Calculated properties

[HSE06] tetragonal BiLiSr (I4₁md, #109): computed band gap = 0.65 eV